Calculated properties

- wurtzite GaN (P63mc), B on Ga's site next to interstitial Li, charge +1, Cs symmetry, local vibrational mode: the 5th highest of 9, in a phonon gap: r²SCAN fraction of the mode's kinetic energy localized on the defect's B atom 0.02, tilt of the defect Li atom's oscillation direction away from the c-axis 25 degrees
- gaseous YCl3(SMe2), name: trichloro(dimethyl sulfide)yttrium: G0W0@ωB97X-D3(BJ)//ωB97X-D3(BJ) (remark: not checked against measurements) BE of occupied level 1 (levels counted from the highest, degeneracies grouped) 11.0 eV, BE of occupied level 2 (levels counted from the highest, degeneracies grouped) 11.2 eV, BE of occupied level 3 (levels counted from the highest, degeneracies grouped) 11.4 eV, BE of occupied level 4 (levels counted from the highest, degeneracies grouped) 12.0 eV, BE of occupied level 5 (levels counted from the highest, degeneracies grouped) 12.4 eV, BE of occupied level 6 (levels counted from the highest, degeneracies grouped) 13.1 eV
- protolytic equilibrium [TeCl(OH)3(H2O)2] ⇌ H⁺ + [TeOCl(OH)2(H2O)]⁻ + H2O in aqueous medium: ωB97M-V/SMD//B3LYP-D4 with 12 explicit outer waters plus a DLPNO-CCSD(T) correction found without them (remark: the same calculation in ωB97M-V/SMD missed its lab check; the method's mean absolute error on like measurements is 1.9 log units) pK_a at 25 °C 4.0
- polar Pca2₁ HfO2 with cation-site Y and anion-site H fractions of 6.25% and 3.12% respectively, stress-free, one quasi-random Hf30Y2O62H2 cell: r2SCAN+rVV10 (remark: not checked against measurements) a-axis lattice constant 5.240 Å, b-axis length 5.032 Å, cell parameter c 5.065 Å
- amorphous InGaZnO_x (In/Ga/Zn molar ratio 4/2/3), O atom (neighbours Zn at 1.95 Å (which has 4 O), Zn at 2.04 Å (4 O), In at 2.13 Å (6 O), In at 2.32 Å (6 O)), defect-free, quenched sample 5, 1 eV broadening, energy scale calibrated to ZnO's measured peak: r2SCAN with a full core hole (remark: such values missed their lab check; a learned potential made the glass) O K-edge XANES onset energy at σ = 0.25 Mb 531.90 eV, center of gravity of the O K-edge absorption from 528 to 548 eV 538.36 eV, O K-edge XAS peak position (1st of 2 peaks) 533.5 eV, O K-edge XAS peak position (peak 2 of 2) 539.0 eV
- amorphous gallium zinc oxide with an atomic Ga:Zn ratio of 1:2, O atom (bonded to 4 Zn; 2.78 Å from the defect) at an O vacancy with one H 3.9 Å away (charge -1; as H on metal; the missing O was bonded to 1 Ga and 3 Zn; the metals nearest to the vacant site are Zn at 1.5 Å, Zn at 1.6 Å, Zn at 1.8 Å, Zn at 2.0 Å and Zn at 3.3 Å): LAK on r2SCAN geometries (remark: such values missed their lab check; a learned potential made the glass; metals trap two of the electrons, and in HSE06 such forms are almost never as stable as charge +1) ¹⁷O quadrupolar coupling constant C_Q 2.93 MHz
- the reaction Ir(MeCp)(chd)* → Ir(MeCp)* + chd* on Ir(211) precovered with 1.6 (MeCp) per nm², 1.82 nm² cell, chd: 1,3-cyclohexadiene: r2SCAN+rVV10//rev-vdW-DF2 (remark: the same calculation in rev-vdW-DF2 missed its lab check on clean surfaces' barriers) Ea,app (from the gas-phase reactant) -2.51 eV
- RP-phase Sr5Ti4O13, (001) film clamped to the lattice of LaNiO3, space group Ccce: HSE06 on r2SCAN+rVV10 geometries (remark: not checked against measurements) theoretical bandgap 3.6 eV
- ordered Hf0.5Zr0.5O2 (Pc, #7), Y-for-Zr substitution neighboring a La-for-Hf substitution, polar orthorhombic phase, Hf and Zr in alternate (001) planes, charge -1, spin 1/2, about C1 symmetry, nucleus: La with 8 O at 2.22 to 3.07 Å, part of the defect, 4.71 Å from the atom with the most spin: HSE (remark: this charge is never the stable one; the defect's images may have set the spin's place; the isotropic part lacks core polarization) principal ¹³⁹La hyperfine coupling of smallest magnitude 10.9 MHz, middle eigenvalue of the ¹³⁹La hyperfine interaction tensor (ordered by absolute value) 11.1 MHz, ¹³⁹La A-tensor principal component (largest in magnitude) 66.1 MHz
- amorphous InGaZnO_x (In/Ga/Zn molar ratio 2/3/1), In atom (bonded to 6 O; 2.92 Å from the defect) at interstitial H (charge +1; as a hydroxyl; nearest metals In at 2.5 Å, In at 2.6 Å, In at 2.8 Å, In at 2.9 Å and Ga at 3.1 Å): HSE06 on r2SCAN geometries (remark: such values missed their lab check, which had only other elements; a learned potential made the glass) C_Q(¹¹⁵In) 146 MHz
- scandium-doped ZrO2 in the polar Pca2_1 phase, Sc on 12.5% of cation sites with compensating V_O on 3.12% of O sites, (001) film at -2% biaxial strain, one quasi-random Zr28Sc4O62 cell: r²SCAN (remark: not checked against measurements; the polar phase is strongly distorted) mean high-frequency relative permittivity 4.94
- W_Hf near the interface of monolayer WSe2 capped with amorphous HfO2, 3.4 Å into the amorphous HfO2 from interface 1, at a site bonded to 6 O: HSE06+D3(BJ) (remark: one site in one model) total spin magnetisation in charge state -2 0.00 μ_B, d(W–O), shortest bond of the W atom, q = -2 2.038 Å, IAO charge of the W atom, charge state -2 1.24 e
- gallium arsenide, H interstitial neighboring a N-for-As substitution, charge 0, spin 1/2, about C3v symmetry: DD-PBE0 on HSE06 geometries total spin-up minus spin-down population of the As atoms 0.28 electrons, total spin-up minus spin-down population of the Ga atoms 0.47 electrons, total spin-up minus spin-down population of the H atoms 0.18 electrons, total spin-up minus spin-down population of the N atoms 0.06 electrons
- amorphous InGaZnO_x (In/Ga/Zn molar ratio 1/3/6), O atom (bonded to 1 In, 1 Ga and 2 Zn; to 1 Ga and 3 Zn without the defect; 3.67 Å from the defect) at interstitial H (charge +1; as a hydroxyl; nearest metals Zn at 2.4 Å, Zn at 2.4 Å, Zn at 2.5 Å, Ga at 2.6 Å and Zn at 2.6 Å): HSE06 on r2SCAN geometries (remark: such values missed their lab check; a learned potential made the glass) ¹⁷O quadrupolar coupling constant C_Q 4.24 MHz
- O3 adsorbed on Rh(111) precovered with 3.0 PF3 per nm², 1.01 nm² cell: RPBE//rev-vdW-DF2 (remark: the same calculation in rev-vdW-DF2 missed its lab check on clean surfaces; an adsorbed state may be short-lived; only a state on top of the layer, and a chemisorbed one may have been missed; it may split as it lands) chemisorption or physisorption energy (negative if bound) 0.01 eV
- Si(110) with a full monolayer of H, one bound to each top Si atom, surface Si atom (bonded to H and 2 Si, and to O of the adsorbate; 1.4 Å above the adsorbate-free surface's top heavy atom) beside reacted RuO4 (split into HO3Ru (with H from the slab, on Si) and O (on Si)), coverage 0.80 per nm²: HSE06 ΔSCF on r2SCAN+rVV10 geometries (remark: its lab check passed, but had no case like this; other products may be lower) Si 2p3/2 binding energy (referenced to the vacuum level of the adsorbate-free surface, calibrated to one measured line) 104.06 eV, Si 2p3/2 relative binding energy (substrate line set to zero) 0.10 eV
- amorphous InGaZnO_x (In/Ga/Zn molar ratio 3/1/1), O atom (bonded to 3 In and 1 Zn at 1.95 to 2.32 Å), defect-free, quenched sample 5: r2SCAN with semicore states (remark: such values missed their lab check; a learned potential made the glass) ¹⁷O quadrupolar coupling constant C_Q 2.77 MHz
- regular Si-O bond near the interface of monoclinic HfO2(001) on amorphous SiO2, 0.6 Å into the amorphous SiO2 from interface 1, total charge 0, reaction: Si-O + a free H atom → Si• + H-O: HSE (remark: one path at one site in one model; the bonds that change differ from those named; not checked against measurements) reaction energy (negative = exothermic) 0.04 eV
- hydroxylated anatase TiO2(001), with 4.7 terminal OH per nm², N atom (in C8H26N4Zr; bonded to H, 2 C and Zr; donating an H bond to O; one of 2 alike) of reacted Zr(NMe2)4 (turned into C8H26N4Zr (with H2 from the slab, on O)), coverage 0.78 per nm²: HSE06 ΔSCF on r2SCAN+rVV10 geometries (remark: its lab check passed, but had no case like this; the real surface's full reconstruction is left out; other products may be lower) N 1s binding energy (referenced to the vacuum level of the adsorbate-free surface, calibrated to one measured line) 405.09 eV
- dangling bond of N3≡Ga• type near the GaN(1-100)/SiO2 interface, 0.7 Å into the GaN from interface 1, total charge +1, reaction: Ga-H + H on an anion → bare Ga + H2: HISS + transition-state theory with a kT/h prefactor (remark: one path at one site in one model; the H2 is bound to the site; not checked against measurements) log10 of the zero-point-energy-corrected forward reaction frequency in Hz (s⁻¹) at 125 °C 9.3, log10 of the zero-point-energy-corrected forward reaction frequency in Hz (s⁻¹) at 400 °C 11.0
- a-Si3N4 surface at coverages of 4.3 nm⁻² for NH2 and 4.3 nm⁻² for NH, etch step (*N)3SiF + HF(g) → (*N)2SiF2 + *NH (HF breaking the Si-N back bond, with a neighbouring group of the surface as the proton's relay), at the Si that starts bonded to F at 1.60, N at 1.73, N at 1.76 and N at 1.78 Å, whose 1.78 Å bond breaks, 1.16 nm² cell: transition-state theory on r2SCAN+rVV10 (remark: this method missed its lab check on barriers; a higher saddle may lie on the way; its edge-sharing tetrahedra may be unusually reactive; one patch of a glass that a learned potential made; one site of one small amorphous model; the surface is metastable, as it has a lower form) decadic logarithm of the barrier-crossing frequency per vacant site in s⁻¹ from the gas at 1 Torr and 250 °C -3.9, decadic logarithm of the barrier-crossing frequency per vacant site in s⁻¹ from the gas at 1 Torr and 600 °C -1.5, log10(k/s⁻¹) for barrier crossing from the adsorbed state at 25 °C -12.6, log10(k/s⁻¹) for barrier crossing from the adsorbed state at 250 °C -2.1, log10(k/s⁻¹) for barrier crossing from the adsorbed state at 600 °C 3.5
- HfS2 (P-3m1) with Nb on 2.08% of the Hf sites (3.1×10²⁰ cm⁻³), bulk layered crystal, periodic array of neutral dopants, at the undoped r2SCAN+rVV10 lattice, site symmetry 2/m, no spin-orbit coupling: TASK on r2SCAN+rVV10 geometries (remark: not checked against measurements; another form is close in energy, and other methods may prefer it) doping-induced shift of the lowest level of the split conduction band edge (minority spin) -0.121 eV, spectral weight carried by the lowest level split from the bottom of the conduction band, for minority spin 34 %, energy shift on doping of the second-lowest component of the split conduction band minimum in the minority-spin channel -0.016 eV, host CBM character of the second-lowest CBM-derived minority-spin level 32 %, third-lowest conduction band edge sublevel shift on doping (minority spin) 0.052 eV, SW of the third-lowest conduction-band-edge sublevel, minority spin 29 %
- amorphous indium gallium oxide with an atomic In:Ga ratio of 1:5, Ga atom (bonded to 4 O; 2.38 Å from the defect) at an O vacancy (charge +2; the missing O was bonded to 3 Ga; nearest metals Ga at 1.8 Å, Ga at 2.3 Å, Ga at 2.4 Å, Ga at 2.5 Å and In at 3.5 Å): LAK on r2SCAN geometries (remark: such values missed their lab check; a learned potential made the glass) ⁷¹Ga C_Q -16.9 MHz
- the reaction HCOOH* → HCOO* + H* on Mo(110) precovered with 7.1 CO per nm², 1.12 nm² cell: optB88-vdW//rev-vdW-DF2 (remark: the same calculation in rev-vdW-DF2 missed its lab check on clean surfaces' barriers; the layer rearranges into a higher form than its reference, and a lower one may exist; any barrier to entering the layer is left out) Ea,app (from the gas-phase reactant) -0.91 eV